Calculated properties

Mg and Sn co-doped wurtzite AlN (25% and 25% of cation sites, respectively), zero stress, one Al$_{24}$Mg$_{12}$Sn$_{12}$N$_{48}$ SQS supercell, coherent switching path through the planar layered-hexagonal structure / HSE06 on r²SCAN+rVV10 geometries / calculated band gap E$_{g}$ (at the transition state): 1.90 eV
a bilayer of GaSe-type Ga2SeTe (Se-Ga-Ga-Te from the bottom) in AbbA BccB stacking, sites lettered from the bottom, anions in capitals / rev-vdW-DF2 with spin-orbit coupling (remark: not checked against measurements) / calculated band gap E$_{g}$: 0.57 eV
P21/c-phase Hf$_{0.5}$Zr$_{0.5}$O$_{2}$ with 3.12% of the cation sites taken by Al and 1.56% of the anion sites taken by H, no applied stress, one SQS realization with cell contents Zr$_{16}$Hf$_{15}$AlO$_{63}$H / r2SCAN (remark: not checked against measurements) / calculated band gap E$_{g}$ (counting any defect levels): 4.30 eV
vacuum-separated Hf$_{0.5}$Zr$_{0.5}$O$_{2}$ (001) slab containing 6 cation planes and constructed from the non-centrosymmetric orthorhombic structure (space group Pca2_1), polar c axis, alternating Hf and Zr planes, 1 O per 26 Å² cell on each surface replaced by 2 Cl apiece, surfaces labeled by the as-cut polarization / one-shot HSE06 on r²SCAN+rVV10 orbitals and geometries (remark: not checked against measurements; the film left that phase as it relaxed, and what it became depends on the search; the k-mesh can miss a band edge) / calculated band gap E$_{g}$ (counting any surface states): 4.86 eV
parallel two-layer stack with PtSe$_{2}$ (AbC) below and MgCl$_{2}$ (AbC) above, site letters run upward, cations lowercase and anions uppercase, layers constrained to equal in-plane lattice constants / HSE06 on r²SCAN+rVV10 geometries (remark: not checked against measurements) / calculated band gap E$_{g}$: 1.90 eV
vacancy-compensated Ga-doped Pca2₁ ZrO$_{2}$, Ga on 6.25% of cation sites and vacancies on 1.56% of O sites, (001) thin film, -1% epitaxial strain, one Zr$_{30}$Ga$_{2}$O$_{63}$ SQS supercell, lowest unconstrained path found for ferroelectric switching of 32 f.u. / HSE06 on r²SCAN+rVV10 geometries / calculated band gap E$_{g}$ (at the transition state): 5.07 eV
vacancy-compensated Ba-doped Pca2₁ HfO$_{2}$, Ba on 6.25% of cation sites and vacancies on 3.12% of O sites, in-plane cell vectors of the polar phase's (111) plane scaled by +2% biaxial strain, own orientation of lowest energy, one special quasi-random Hf$_{30}$Ba$_{2}$O$_{62}$ cell / PBEsol (remark: not checked against measurements) / calculated band gap E$_{g}$ (counting any defect levels): 3.95 eV
Mg and Si co-doped wurtzite AlN (8.33% and 8.33% of cation sites, respectively), ε = +3% (biaxial), (0001) film, Al$_{40}$Mg$_{4}$Si$_{4}$N$_{48}$ SQS supercell, collective wurtzite-to-wurtzite inversion via the layered-hexagonal geometry / HSE06 on r²SCAN+rVV10 geometries / calculated band gap E$_{g}$ (at the transition state): 4.47 eV
5-layer MoSe$_{2}$ polytype stacked AbA CaC BcB CaC AbA (anion sites in capitals, lettered from the bottom), registry given bottom first, anions in caps / r²SCAN+rVV10 (remark: not checked against measurements) / calculated band gap E$_{g}$: 1.09 eV
Sr-Nb co-doped m-HfO$_{2}$ (P21/c), 6.25 cat% Sr and 12.5 cat% Nb, no applied stress, one SQS realization with cell contents Hf$_{26}$Nb$_{4}$Sr$_{2}$O$_{64}$ / r2SCAN (remark: not checked against measurements) / calculated band gap E$_{g}$ (counting any defect levels): 3.38 eV
rutile TiO2 with 1 Mg for Ti and 2 Sb for Ti in 16 formula units, lowest arrangement found, stress-free, space group P1 / PBEsol (remark: not checked against measurements; the rutile cell can't hold a distortion that may lower it) / calculated band gap E$_{g}$: 1.89 eV
wurtzite ZnS with Ca on 25% of the cation sites, stress-free, one quasi-random Zn36Ca12S48 cell, lowest unconstrained path found for polarization reversal in 48 formula units / HSE06 on r²SCAN+rVV10 geometries / calculated band gap E$_{g}$ (at the transition state): 3.24 eV
polar orthorhombic HfO$_{2}$ (space group 29) with a cation-site Ce fraction of 12.5%, in-plane cell vectors of the polar phase's (111) plane scaled by -2% biaxial strain, own orientation of lowest energy, one special quasi-random Hf$_{28}$Ce$_{4}$O$_{64}$ cell / LDA (remark: not checked against measurements) / calculated band gap E$_{g}$ (counting any defect levels): 2.16 eV
AlN:Zn,Sn (12.5 and 12.5 cat%, respectively), layered hexagonal structure with the layers fixed flat, no applied stress, one SQS realization with cell contents Al$_{36}$Zn$_{6}$Sn$_{6}$N$_{48}$ / PBEsol (remark: the same calculation in HSE06 missed its lab check) / calculated band gap E$_{g}$ (counting any defect levels): 0.93 eV
w-Zn$_{0.67}$Mg$_{0.33}$O with 4.17% Sn and 4.17% compensating vacancies on the cation sublattice, zero stress, one Zn$_{28}$Mg$_{16}$Sn$_{2}$O$_{48}$ SQS supercell, coherent switching path through the planar layered-hexagonal structure / HSE06 on r²SCAN+rVV10 geometries / calculated band gap E$_{g}$ (at the transition state): 3.26 eV
polar orthorhombic (Pca21) Hf0.5Zr0.5O2 with Mg on 6.25% of the cation sites and compensating vacancies on 3.12% of the O sites, (001) film at 0% biaxial strain, one quasi-random Hf15Zr15Mg2O62 cell, uniform polarization reversal with the polar and spacer layers swapping roles / HSE06 on r²SCAN+rVV10 geometries / calculated band gap E$_{g}$ (at the transition state): 5.44 eV
polar orthorhombic (Pca21) Hf0.5Zr0.5O2 with Ga on 12.5% of the cation sites and compensating vacancies on 3.12% of the O sites, clamped to the polar phase's (001) plane at 0% biaxial strain, in its own lowest orientation, one quasi-random Hf14Zr14Ga4O62 cell / r²SCAN+rVV10 (remark: not checked against measurements) / calculated band gap E$_{g}$ (counting any defect levels): 4.30 eV
antipolar orthorhombic (Pbca) Hf0.5Zr0.5O2 with Ga on 9.38% of the cation sites and V on 9.38% of the cation sites, stress-free, one quasi-random Hf13Zr13Ga3V3O64 cell / HSE06 on r²SCAN+rVV10 geometries (remark: not checked against measurements) / calculated band gap E$_{g}$ (counting any defect levels): 3.14 eV
Zr-doped layered hexagonal Al$_{0.75}$Sc$_{0.25}$N with charge-compensating cation vacancies (Zr on 6.25%, vacancies on 2.08% of cation sites), layers held flat, lattice-matched in plane to wurtzite (0001), biaxially strained by +1%, one SQS supercell (Al$_{32}$Sc$_{12}$Zr$_{3}$N$_{48}$) / HSE06 on r²SCAN+rVV10 geometries (remark: this method missed its lab check) / calculated band gap E$_{g}$ (counting any defect levels): 2.67 eV
w-ZnO with 12.5% In and 6.25% compensating vacancies on the cation sublattice, no applied stress, one SQS realization with cell contents Zn$_{39}$In$_{6}$O$_{48}$ / HSE06 on r²SCAN+rVV10 geometries (remark: this method missed its lab check) / calculated band gap E$_{g}$ (counting any defect levels): 2.22 eV
Ga and Gd co-doped wurtzite AlN (12.5% and 12.5% of cation sites, respectively), no applied stress, one SQS realization with cell contents Al$_{36}$Ga$_{6}$Gd$_{6}$N$_{48}$ / HSE06 on r²SCAN+rVV10 geometries (remark: this method missed its lab check; 4f levels left out) / calculated band gap E$_{g}$ (counting any defect levels): 4.30 eV
polar orthorhombic Hf$_{0.5}$Zr$_{0.5}$O$_{2}$ (space group 29) with a cation-site Ti fraction of 12.5%, in-plane cell vectors of the polar phase's (001) plane scaled by -2% biaxial strain, own orientation of lowest energy, one special quasi-random Hf$_{14}$Zr$_{14}$Ti$_{4}$O$_{64}$ cell / r²SCAN+rVV10 (remark: not checked against measurements) / calculated band gap E$_{g}$ (counting any defect levels): 3.35 eV
two-layer SnSSe on SnSe$_{2}$ heterostructure in the AbC AcB stacking, with S-Sn-Se sequence from the bottom in the top layer, site letters run upward, cations lowercase and anions uppercase, layers constrained to equal in-plane lattice constants / HSE06 on r²SCAN+rVV10 geometries (remark: not checked against measurements) / calculated band gap E$_{g}$: 1.19 eV
AlN:Mg (layered hexagonal, planarity enforced, Mg = 12.5% of cations, compensating V_N = 4.17% of N sites), no applied stress, one SQS realization with cell contents Al$_{42}$Mg$_{6}$N$_{46}$ / HSE06 on r²SCAN+rVV10 geometries (remark: this method missed its lab check) / calculated band gap E$_{g}$ (counting any defect levels): 1.10 eV